Simulation summary

Formula & Case & Theory & Remark & Result \\
\hline
1,3-dimethylimidazol-2-ylidene adsorbed on bare Cu(111) & associative (non-dissociative) adsorption at 1.14 nm⁻² & vdW-DF2 & the same calculation in r2SCAN+rVV10 missed its lab check & binding energy to the surface (negative if bound) -1.13 eV \\
atomic Cl adsorbed on Si-terminated C49-TiSi2(021) (axes a < c < b) & - & optB88-vdW//rev-vdW-DF2 & the same calculation in rev-vdW-DF2 missed its lab check & ΔE_ads (negative for stable adsorption) -3.72 eV; E_form using HCl gas and H2 gas as references -1.52 eV \\
H2 adsorbed on Ru(10-15) & - & RPBE//rev-vdW-DF2 & the same calculation in rev-vdW-DF2 missed its lab check & ΔE_ads (negative for stable adsorption) -0.41 eV \\
acetone adsorbed on amorphous Si2N2O with 1.7 NH2, 3.4 OH and 3.4 NH per nm² & associative (non-dissociative) adsorption at 0.85 nm⁻² & HSE06-D3//r²SCAN+rVV10 & not checked against measurements; one small patch, and a learned potential made the glass; the surface is metastable, as it has a lower form & binding energy to the surface (negative if bound) -1.08 eV \\
C2H2 adsorbed on Si-terminated CoSi2(111) & - & RPBE//rev-vdW-DF2 & the same calculation in rev-vdW-DF2 missed its lab check & ΔE_ads (negative for stable adsorption) -1.85 eV; E_form using CH4 gas and H2 gas as references 2.69 eV \\
atomic I adsorbed on Si-terminated PtSi(011) (axes b < a < c) precovered with 3.8 CH2CHCH2 per nm² & surface cell area 1.58 nm² & RPBE//rev-vdW-DF2 & the same calculation in rev-vdW-DF2 missed its lab check on clean surfaces & ΔE_ads (negative for stable adsorption) -1.94 eV; adsorption energy relative to that on the clean surface (positive = destabilized) 0.38 eV \\
Mo2N(001) slab (β phase, Mo/N termination) with CH3CCH adsorbed & - & rev-vdW-DF2 & this method missed its lab check & ΔE_ads (negative for stable adsorption) -2.80 eV; E_form using CH4 gas and H2 gas as references 2.03 eV \\
SiMe3(NMe2) adsorbed on bare monoclinic ZrO2(-111) & associative (non-dissociative) adsorption at 0.75 nm⁻² & r²SCAN+rVV10 & not checked against measurements & binding energy to the surface (negative if bound) -1.34 eV \\
HF adsorbed on the (0001) face of β-Si3N4 carrying 6.0 × 10¹⁴ cm⁻² OH and 6.0 × 10¹⁴ cm⁻² NH & associative (non-dissociative) adsorption at 0.67 nm⁻² & RPA@PBEsol//r²SCAN+rVV10 & not checked against measurements; the surface is metastable, as it has a lower form & binding energy to the surface (negative if bound) -0.40 eV \\
HfBr4 adsorbed on Si0.5Ge0.5(100)-(2×1), with one H on each dimer atom & coverage 0.82 per nm², intact & ωB97M-V//r²SCAN+rVV10 & not checked against measurements; one random arrangement of the alloy & binding energy to the surface (negative if bound) -0.65 eV \\
H2O2 adsorbed on the hydroxylated monoclinic HfO2 (-111) surface (2.3 terminal OH/nm² and 2.3 bridging OH/nm²) & associative (non-dissociative) adsorption at 0.76 nm⁻² & r²SCAN+rVV10 & not checked against measurements & binding energy to the surface (negative if bound) -1.59 eV \\
SiH3(NiPr2) adsorbed on OH-terminated amorphous SiO2 (4.1 OH nm⁻²) & associative (non-dissociative) adsorption at 0.69 nm⁻² & HSE06-D3//r²SCAN+rVV10 & the same calculation in r2SCAN+rVV10 missed its lab check; one small patch, and a learned potential made the glass; the surface is metastable, as it has a lower form; at best metastable, as a reacted form is lower in r2SCAN+rVV10 & binding energy to the surface (negative if bound) -0.91 eV \\
BH3 adsorbed on bare Rh(111) & coverage 1.01 per nm², intact & r²SCAN+rVV10 & this method missed its lab check; counts from the monomer, though the vapour can be largely dimers & binding energy to the surface (negative if bound) -2.98 eV \\
WCl5 adsorbed on bare NiAl(110) & coverage 1.08 per nm², intact & vdW-DF2 & the same calculation in r2SCAN+rVV10 missed its lab check & binding energy to the surface (negative if bound) -1.60 eV \\
Me2S adsorbed on hydroxylated α-Al2O3(0001), with 15.3 bridging OH per nm² & associative (non-dissociative) adsorption at 0.73 nm⁻² & rev-vdW-DF2//r²SCAN+rVV10 & not checked against measurements & binding energy to the surface (negative if bound) -0.48 eV \\
HCOOH(ads) on freestanding ML-WSe2 & associative (non-dissociative) adsorption at 0.66 nm⁻² & ωB97M-V//r²SCAN+rVV10 & not checked against measurements & binding energy to the surface (negative if bound) -0.25 eV \\